{"compound": "Si(100)-(2×1):H with one H on each dimer atom", "system": "etch step (*Si)2(*SiH)SiH + Cl2(g) → (*Si)(*SiH)SiHCl + *SiCl (Cl2 breaking the Si-Si back bond), simulation cell with a 1.18 nm² cross-section parallel to the surface", "method": "rev-vdW-DF2//r2SCAN+rVV10", "remark": "not checked against measurements", "adsorption energy E_ads prior to reaction, with negative values for exothermic adsorption [eV]": -0.29}
{"compound": "alpha-cristobalite SiO₂ (101) surface, single silanol coverage 4.9 /nm²", "system": "reaction O-HfCl3* + tBuOH → O-HfCl2(OtBu)* + HCl (co-reactant's ligand exchange; following O-H* + HfCl4 → O-HfCl3* + HCl; the grafted Hf is bonded to one O and one OH of the surface), cell cross-section 1.63 nm² parallel to the surface", "method": "r2SCAN+rVV10", "remark": "not checked against measurements", "E_ads of the unreacted molecule (negative = bound) [eV]": -1.16, "E(separated products) − E(separated reactants) [eV]": 0.06, "ΔE_rxn from the separated reactants to the separated products, at the most favourable site found [eV]": -0.15, "reaction energy from separated reactants to adsorbed products, before desorption [eV]": -0.41, "energy required to desorb the gaseous product [eV]": 0.46}